Computed values

The reaction O-Mg(C5H5)* + H2O → O-Mg(OH)* + CpH (co-reactant's ligand exchange; following O-H* + MgCp2 → O-Mg(C5H5)* + CpH; the grafted Mg is bonded to one O and one OH of the surface) on hydroxylated α-cristobalite SiO2(101) with 4.9 single silanols per nm² (surface supercell of 1.63 nm²) was studied in r2SCAN+rVV10, where its net Bader charge of the reacting Mg atom at the saddle point equals 1.76 e, its net Bader charge of the reacting O atom at the saddle point equals -1.28 e and its net Bader charge of the reacting H atom at the saddle point equals 0.41 e.

The etch step PF3(g) → F (on 2 Mg) + PF2 (on 2 Mg and 1 O) (PF3 breaking its P-F bond) on pristine MgO(100) (in-plane cell area of 1.41 nm²) was studied in r2SCAN+rVV10 (remark: the saddle covers only a later part of the step; the saddle may be that of another motion; charges from the smooth valence density), where its net Bader charge on the Mg atom involved in the reaction at the transition state equals 1.69 e, its net Bader charge on the O atom involved in the reaction at the transition state equals -1.61 e, its net Bader charge on the P atom involved in the reaction at the transition state equals 2.32 e and its net Bader charge on the F atom involved in the reaction at the transition state equals -0.90 e.

The ligand transfer Cl* + H(Me2amd) → Me2amd* + HCl (Me2amd = N,N'-dimethylacetamidinate), which hands Me2amd to a top Mg atom (originally bonded to 5 Cl) on (10-14) facet of MgCl2 (cell area 1.56 nm²) was studied in r2SCAN+rVV10 (remark: the saddle may be that of another motion), where its Bader charge of the reacting Mg at the TS equals 1.74 e, its Bader charge of the reacting Cl at the TS equals -0.44 e and its Bader charge of the reacting H at the TS equals 0.38 e.

The reaction O-Mg(C5H5)* + H2O → O-Mg(OH)* + CpH (co-reactant's ligand exchange; following O-H* + MgCp2 → O-Mg(C5H5)* + CpH; the grafted Mg is bonded to one O and one OH of the surface) on amorphous InGaZnO4 with 6.9 OH per nm² (1.16 nm² cell) was studied in r2SCAN+rVV10 (remark: one patch of a glass that a learned potential made), where its net Bader charge of the reacting Mg atom at the saddle point equals 1.75 e, its net Bader charge of the reacting O atom at the saddle point equals -1.33 e and its net Bader charge of the reacting H atom at the saddle point equals 0.37 e.

Within r2SCAN+rVV10, the ligand transfer F* + SiCl2(CH3)2 → Cl* + SiFCl(CH3)2, which hands Cl to a top Mg atom (originally bonded to 5 F) on (110) facet of MgF2 (cell area 1.58 nm²) is found to have a Bader charge of the reacting Mg at the TS of 1.79 e, a Bader charge of the reacting F at the TS of -0.89 e, a Bader charge of the reacting Si at the TS of 2.91 e and a Bader charge of the reacting Cl at the TS of -0.79 e.